{"formula": "PtSi", "sg": "Pnma", "case": "MnP prototype, b < a < c setting, pure shear stress on (101) along [010], other strains free to relax", "xc": "PBEsol", "remark": "in r2SCAN the structure is unstable, or nearly so, even before it's strained", "true shear stress (at 17.5% shear strain) [GPa]": 7.91, "true shear stress (at 19.2% shear strain) [GPa]": 7.82, "true shear stress (at 21% shear strain) [GPa]": 4.29}
{"formula": "Mn-for-Si substitution at the Σ3 (112)[11̄0] STGB of fluorite-structured CoSi₂", "case": "solute coverage of 2.89 nm⁻²", "xc": "LDA + Landauer transport", "remark": "the same calculation in r2SCAN missed its lab check on pure metals' clean boundaries; what a magnetic solute adds depends strongly on the functional; may not be converged", "specific resistance of one spin channel alone (spin up) [fΩ m²]": 4.11, "specific resistance of one spin channel alone (spin down) [fΩ m²]": 3.90}